Simulation summary

amorphous SiO₂ with 4.1 OH per 100 Å² of surface, reaction MeSO3H → O3SMe* + H* (by O-H scission, opening one of the surface's Si-O bonds; MeSO3H = methanesulfonic acid), 1.45 nm² cell, gas at 10 Pa
functional: transition-state theory on ωB97M-V//r²SCAN+rVV10
remark: r2SCAN+rVV10 missed its lab check on sticking probabilities; a lower path may exist; one patch of a glass that a learned potential made; the slab has a lower form; with estimated vibrations
log10(k/s⁻¹) from the adsorbed state at 250 °C: -1.3